At the r2SCAN+D3(BJ) level, C10H6Tl2F4N4 (C2/m) shows a CBM effective mass of 2.20 m0.
At the DFT (r2SCAN) level, tellurium (P3_121) (+3.6% shear strain between [11-20] and [1-100]) shows a computed smallest direct gap of 0.487 eV. In the lab, unstrained Te (hexagonal, P3121) shows a band gap of 0.34 eV.
At the DFT (PBEsol) level, α-Sn (Fd-3m) shows a density of states within about 0.2 eV of the Fermi energy of 0.064 states/eV per atom, a polycrystalline shear modulus in the Voigt-Reuss-Hill approximation of 22.01 GPa, a Hill-averaged Young's modulus of 56.32 GPa, a second-order elastic constant C11 of 63.30 GPa, a second-order elastic constant C12 of 32.14 GPa and a second-order elastic constant C44 of 27.75 GPa. In the lab, it shows a C11 of 69 GPa (gray tin, 300 K), a C12 of 29.3 GPa (gray tin) and a C44 of 36.2 GPa (semiconducting form). In the lab, Sn (I41/amd) shows a shear modulus of 18.4 GPa (cast). In the lab, Sn (body-centred tetragonal, I41/amd) shows a Young's modulus of 55 GPa.
According to TM, Ti2N2Te (P-3m1) has a formation enthalpy of -1.23 eV atom⁻¹.